We ran PBE0-D3(BJ) on the gas-phase reaction Si(OtBu)4 + NH3 → Si(NH2)(OtBu)3 + tBuOH (remark: not checked against measurements) and found that its ΔH_298K for the reaction is 54.7 kJ mol⁻¹ and its ΔS$_{rxn}$ at 298 K and 1 bar is 55 J/(mol K).

We ran scalar-relativistic MP2 on a neutral Mn atom interacting with a neutral Pd atom in vacuum (lowest state found, E(AB) − E(A) − E(B)) (remark: not checked against measurements) and found that its E$_{int}$ at R = 0.7 Å is 552.5 eV, its E$_{int}$ at R = 0.8 Å is 316.3 eV, its E$_{int}$ at R = 0.9 Å is 188.7 eV, its E$_{int}$ at R = 1 Å is 114.9 eV, its E$_{int}$ at R = 1.1 Å is 70.04 eV and its E$_{int}$ at R = 1.2 Å is 42.56 eV.

When ZrO$_2$ in the tetragonal P42/nmc phase with 6.25% germanium substitution on the cation sublattice (epitaxially strained to the (001) plane of the polar phase at +3% biaxial strain, in its own lowest-energy orientation, single Zr$_{30}$Ge$_2$O$_{64}$ SQS) is calculated with r2SCAN+rVV10 (remark: the tetragonal cell is distorted, and is tetragonal only on average), the effective coordination number (ECN) of Ge is 4.9, the average bond length l$_{av}$ of Ge is 1.873 angstrom, the effective coordination number (ECN) of Zr is 6.2, the average bond length l$_{av}$ of Zr is 2.131 angstrom, the effective coordination number (ECN) of O is 3.0 and the average bond length l$_{av}$ of O is 2.108 angstrom.

We ran DD-r2SCAN on antisite Al on the As sublattice (Al$_{\mathrm{As}}$) in AlAs (most stable geometry for each charge state) (remark: not checked against measurements) and found that its lowest eigenvalue of the elastic dipole tensor in charge state -1, with the Fermi level at the VBM (positive for lattice expansion) is 0.5 eV, its elastic dipole tensor, middle principal component, q = -1, E$_F$ at VBM, positive if the defect expands the lattice is 7.1 eV and its highest principal component of the elastic dipole tensor, P$_{max}$ (charge state -1, Fermi level at the valence band maximum, positive for expansion of the host) is 8.3 eV.

We ran ωB97M-V//ωB97X-D3(BJ) on dissociative electron attachment to gas-phase IrCl3 yielding IrCl2⁻ + Cl (remark: not checked against measurements) and found that its thermochemical threshold E$_{th}$(0 K) is -0.70 eV.

When a near-interface O vacancy with incorporated NH in model 2 of the a-SiO$_2$/a-InGaZnO$_4$ stack (0.5 Å from interface 1 on the amorphous InGaZnO$_4$ side) is calculated with HSE06 (remark: one site in one model; the passivant doesn't stay bonded at the defect), the net spin magnetic moment in charge state +2 is 0.00 Bohr magnetons.

When a monoclinic P21/c Hf$_{0.5}$Zr$_{0.5}$O$_2$ (001) film sandwiched between short-circuited Mo(110) electrodes (8 cation planes thick, ordered alloy, clamped to the polar phase's lattice, twofold axis a along the polar phase's long axis, bcc Mo strained to fit the film, abrupt single-domain model, at the narrower of its two interfaces) is calculated with r2SCAN+rVV10 (remark: not checked against measurements), the out-of-plane separation Δz between the film's outermost cations and the electrode's terminating plane is 2.72 angstrom, the first-layer buckling of the electrode is 0.57 angstrom, the total Bader charge in the interface-side half of the electrode slab is 1.56 e/nm², the average net Bader charge of the outermost O in the film is -1.27 e and the maximum protrusion of film oxygen beyond the film's outermost cations is 1.30 angstrom.

We ran RPBE//rev-vdW-DF2 on CNH$_2$ on Mo(321) (remark: the same calculation in rev-vdW-DF2 missed its lab check) and found that its formation energy relative to CH$_4$(g), NH$_3$(g) and H$_2$(g) is 1.19 eV.

When La$_2$Ni$_3$ (space group Cmce, No. 64) (at the r2SCAN equilibrium geometry, lattice constants ordered a < c < b) is calculated with PBEsol, the (ρ₀λ)_a, constant mean free path is 16.3 ×10⁻¹⁶ Ω m², the ρλ along the b axis at constant λ is 17.4 ×10⁻¹⁶ Ω m², the ρ₀λ product along c (constant mean free path approximation) is 16.7 ×10⁻¹⁶ Ω m² and the ρλ product (constant mean free path, from the direction-averaged conductivity) is 16.8 ×10⁻¹⁶ Ω m².

We ran harmonic transition-state theory on RPBE//rev-vdW-DF2 on the reaction cyclo[CCHCHCHCH]* → CHCHCHCHC* on Si-terminated tetragonal MoSi2(112) (remark: the surface itself rearranges; the barrier may be too low, as DFT didn't follow the whole path) and found that its log10 k$_r$ (s⁻¹) for the reverse reaction at 300 °C is 5.6.

When Si replacing O (Si$_{\mathrm{O}}$) in ferroelectric LiTaO$_3$ (space group R3c, No. 161) is calculated with HSE06 (remark: the host's gap is unsure), the E(4+/2+) - E$_{VBM}$ is 4.40 eV, the E$_{CBM}$ - E(4+/2+) is 1.08 eV, the E(2+/0) - E$_{VBM}$ is 4.71 eV, the E$_{CBM}$ - E(2+/0) is 0.77 eV, the E(0/2-) - E$_{VBM}$ is 4.77 eV and the E$_{CBM}$ - E(0/2-) is 0.72 eV.

We ran RPBE//rev-vdW-DF2 on an adlayer of acac on Ru/Si-terminated CsCl-type RuSi(110) (1.7 nm² cell, acac: acetylacetonate) (remark: not checked against measurements; the surface itself rearranges; a forced packing, past saturation) and found that its average formation energy ΔE$_{form}$ per adsorbed species at 4.7 adsorbates/nm², with gaseous CH$_4$, H$_2$O and H$_2$ as references is 8.16 eV.

When an Mg atom occupying an Ta site in amorphous TaN (site average) is calculated with PBEsol on r2SCAN geometries (remark: not checked against measurements; a learned potential made the glass), the E$_{sub}$ with μ_Mg and μ_Ta set to the bulk elements is 0.77 eV.

When the reaction CHCCHCCH* → CHCCHCC* + H* on Al/Ir-terminated IrAl(110) is calculated with harmonic transition-state theory on rev-vdW-DF2 (remark: this method missed its lab check on barriers; a much lower path may exist), the log10 of the forward rate coefficient in s⁻¹ at 200 °C is 1.5, the log10 of the forward rate coefficient in s⁻¹ at 300 °C is 3.6, the log10 of the forward rate coefficient in s⁻¹ at 400 °C is 5.2 and the log10 k$_b$ (s⁻¹ per site, unit coverages) at 300 °C is 2.9.

We ran HSE06 (relaxed in HSE06) on a-Ga-Zn-O (Ga:Zn = 5:1) containing an O_i defect (at a site where it rests at charge 0 as a peroxide ion, with O bonded to Zn at 2.05 Å, Ga at 2.11 Å, Ga at 2.34 Å, and O bonded to Ga at 1.83 Å, Fermi level at the conduction band minimum, against ½O2) (remark: a learned potential made the glass; not checked against measurements, and a related check on crystals missed; one site in one model) and found that its formation energy in charge state 0 is 1.13 eV, its formation energy in charge state -1 is -0.24 eV and its formation energy in charge state -2 is -2.14 eV.

When In_4 cluster supported on a MoS$_2$ monolayer (non-reacted adsorption configuration) is calculated with r2SCAN+rVV10 in VASP (remark: this method missed its lab check; a larger cell may hold a lower, longer shape), the energy of the heaped or upright form less the flat-lying form is 0.75 eV.

We ran optB88-vdW//rev-vdW-DF2 on H$_2$O(a) + F(a) → HF(a) + OH(a) on θ-CuAl$_2$(001) (Al-terminated) (remark: the same calculation in rev-vdW-DF2 missed its lab check; a lower minimum lies just before the saddle) and found that its E$_a$ relative to separately adsorbed reactants is 0.71 eV.

We ran scalar-relativistic MP2 on the Ca + Ca system (two neutral atoms in free space) (lowest state found, E(AB) − E(A) − E(B)) (remark: not checked against measurements) and found that its E$_{int}$ at R = 0.2 Å is 7784.2 eV, its E$_{int}$ at R = 0.3 Å is 3305.4 eV, its E$_{int}$ at R = 0.35 Å is 2266.8 eV, its E$_{int}$ at R = 0.4 Å is 1612.7 eV, its E$_{int}$ at R = 0.45 Å is 1178.8 eV and its E$_{int}$ at R = 0.5 Å is 885.1 eV.

When As-doped 4H-SiC (P6₃mc, 1.56% of Si sites substituted, 7.6×10²⁰ cm⁻³) (ordered array of neutral impurities on quasi-cubic (k) sites, 4 nearest-neighbor C, pure host's r2SCAN lattice, local symmetry 3m, spin-orbit coupling neglected) is calculated with HSE06 on r2SCAN geometries (remark: not checked against measurements; another form is close in energy, and other methods may prefer it), the doping-induced energy shift of the bottom level of the split CB edge manifold is -0.121 eV, the spectral weight of the lowest CBM-derived level is 21 %, the conduction band edge shift ΔE$_c$ on doping (second-lowest split level) is -0.046 eV and the spectral weight of the second-lowest CBM-derived level is 76 %.

We ran rev-vdW-DF2 on the CCCHO + O → CCCO + OH reaction with all species adsorbed on Cu(111) (remark: not checked against measurements) and found that its ΔE$_{rxn}$ (species adsorbed separately) is -0.31 eV.

When one HCl molecule in organosilicate glass (SiCOH) with one methyl group to each Si (modelled as Si22C22O33H66) (at one cell's lowest site, centred 2.17 Å from the nearest atom of the undisturbed glass, closest contact H to O 1.88 Å) is calculated with r2SCAN on r2SCAN+rVV10 geometries (remark: not checked against measurements; the glass is a bond-switching model), the binding energy of the dissolved species in the host (free gas as zero, negative if bound) is -0.12 eV.

When the aqueous cleavage of the Sn-O bond of Sn(OH)3-OZn(OH)(H2O)2 (a cluster model of an oxide of In, Ga, Zn or Sn, such as IGZO or ITO) by HCl (route starting with metal binding of the new group, in 1 M pre-associated etchant with 3 extra explicit solvent waters) is calculated with LC-ωPBE-D3(BJ)/SMD//B3LYP-D4 (remark: this method missed its lab check; the metal has fewer neighbors than in many solids, so may react far more easily than its film; the metal may hold too few waters; ωB97M-V's barriers on metals are below measured ones; forms with a further bridge, which can be much lower, were left out), the overall free-energy barrier ΔG‡ (25 °C, largest climb from the reactants or any earlier minimum) is 64.2 kJ mol⁻¹ and the log10(k$_{Eyring}$/s⁻¹) per bond at 25 °C with 1 mol/L pre-associated etchant is 1.5.

We ran HSE06 + transition-state theory with r2SCAN prefactors on a V_O filled by one H in amorphous In-Zn-O, In:Zn = 2:1 (site average) (remark: a learned potential made the glass; not checked against measurements; in r2SCAN it would probably ionise first at some sites) and found that its log10(k/s⁻¹) of the lowest-barrier metal-to-metal H hop at 100 °C, q = +1 is -2.9, its log10(k/s⁻¹) of the lowest-barrier metal-to-metal H hop at 250 °C, q = +1 is 1.8 and its log10(k/s⁻¹) of the lowest-barrier metal-to-metal H hop at 400 °C, q = +1 is 4.4.

When an O vacancy near the interface of monoclinic HfO$_2$(001) on amorphous SiO$_2$ (depth 3.4 Å into m-HfO$_2$ measured from interface 1, 3 Hf neighbours) is calculated with HSE06 (remark: one site in one model; the defect moves or rebonds away from this site; this method missed its lab check), the +2/0 transition energy with respect to the valence-band top of monoclinic HfO$_2$ is 4.41 eV, the E$_{CBM}$(monoclinic HfO$_2$) − ε(+2/0) is 1.27 eV, the ε(+2/0) − E$_{VBM}$, a-SiO$_2$ is 4.96 eV and the E$_c$ − E(+2/0), amorphous SiO$_2$ is 2.51 eV.